r²SCAN+rVV10 run on Pt (001) on A-type sesquioxide-structured La2O3 (0001) (remark: this method failed a lab check: a work of adhesion's change between two substrates) finished: work of separation = 1.41 J m⁻², min(W_sep, 2γ_metal) = 1.41 J m⁻², Young's contact angle = 116 degrees
r²SCAN+rVV10 run on Ti3SiC2 (0001) [P6_3/mmc] on a GeTe (111) [Fm-3m] substrate (remark: this method failed a lab check: work of separation) finished: work of separation = 3.03 J m⁻²
r²SCAN+rVV10 run on Ni (111) on C (0001) (graphite type) (remark: this method failed its lab check) finished: work of separation = 0.49 J m⁻², min(W_sep, 2γ_metal) = 0.49 J m⁻², Young's contact angle = 143 degrees [experiment: Ni on C (graphite): work of adhesion 2.985 J/m² (1773 K, liquid metal, not carbon-saturated, wetting angle)]
r²SCAN+rVV10 run on Os (0001) on Mo-terminated cubic perovskite-structured SrMoO3 (001) finished: work of separation = 2.96 J m⁻², min(W_sep, 2γ_metal) = 2.96 J m⁻², Young's contact angle = 101 degrees, interfacial spacing d = 2.18 Å